Simulation summary

formula & symmetry & system & method & result \\
\hline
HfS2 & - & sheet & DFT-PBEsol & nearest-neighbor distance averaged over all atoms 2.530 Å; geometric thickness (center to center of the outermost atoms) 2.887 Å; a-axis length 3.598 Å; average distance from the Hf site to its 6 nearest neighbors 2.530 Å \\
AuPd$_{2}$ & P$\bar{3}$m1 & constrained to the AuAg$_{2}$ lattice & DFT-PBEsol & nearest-neighbor distance averaged over all atoms 2.833 Å; average distance from the Pd site to its 12 nearest neighbors 2.865 Å \\